DFT results

With r²SCAN on HSE06 geometries, we obtain for Pd on Al's site in wurtzite AlN [P63mc] (charge -2, spin 1/2, about Cs symmetry, nucleus: Pd with 4 N at 2.15 to 2.31 Å, part of the defect and with the most spin) (remark: transition-metal guests' couplings missed their lab check; the orbital term is left out, and may be large) an isotropic ¹⁰⁵Pd hyperfine coupling a of 89.1 MHz and an axial ¹⁰⁵Pd hyperfine coupling b (A∥ = a + 2b) of -36.3 MHz.
With PBEsol on HSE06 geometries, we obtain for the Pd_Zr defect in monoclinic ZrO2 (charge -3, spin 1/2, about C1 symmetry, nucleus: Pd with 4 O at 2.09 to 2.26 Å, part of the defect and with the most spin) (remark: transition-metal guests' couplings missed their lab check; the orbital term is left out, and may be large) an isotropic ¹⁰⁵Pd hyperfine coupling a of 78.8 MHz and an axial ¹⁰⁵Pd hyperfine coupling b (A∥ = a + 2b) of 38.9 MHz.